Calculated properties

Q: What does PBEsol on r2SCAN+rVV10 geometries give for an M-phase (P21/c) ZrO2 (-111) film with 6 layers of metal ions and vacuum on both sides (with 2 H2O taken up on each face, doped with 1 Ge for Zr per 44 Å² cell, dopants in the outermost cation layer) (remark: not checked against measurements)?
A: The Ge solution energy with rutile GeO2 as reactant and monoclinic ZrO2 as product is 0.443 eV per Ge.